Computed values

| Crystal | Case | Functional | Remark | Average nearest-neighbour bond length in cation plane 1 starting from the higher-vacuum-level face [Å] | Average nearest-neighbour bond length in cation plane 2 starting from the higher-vacuum-level face [Å] | Average nearest-neighbour bond length in cation plane 3 starting from the higher-vacuum-level face [Å] | Average nearest-neighbour bond length in cation plane 4 starting from the higher-vacuum-level face [Å] | Average nearest-neighbour bond length in cation plane 5 starting from the higher-vacuum-level face [Å] | Average nearest-neighbour bond length in cation plane 6 starting from the higher-vacuum-level face [Å] |
|---|---|---|---|---|---|---|---|---|---|
| freestanding (100)-oriented monoclinic Hf₀.₅Zr₀.₅O₂ (P21/c) thin film with a thickness of 6 cation layers | alternating Hf and Zr planes, 1 O adsorbed as peroxide on each surface per 27 Å² cell | r2SCAN+rVV10 | not checked against measurements | 2.101 | 2.130 | 2.135 | 2.134 | 2.130 | 2.121 |